First-principles data

| Compound | Case | Functional | Remark | Mean bond length ⟨r⟩ of the stretching bonds [angstrom] |
|---|---|---|---|---|
| amorphous SiO2 slab bearing 4.1 OH per square nanometer of surface | band of the Si-O stretch of O bonded to C and Si (mixed with the C-C stretch of CH3 bonded to C; one mode per cell) at the reacting site after the step O-H* + SiMe3(OEt) → O-SiMe2(OEt)* + CH4, cell covering 1.5 square nanometres | DFT-PBEsol | one small patch, and a learned potential made the glass; the product may have lower forms | 1.681 |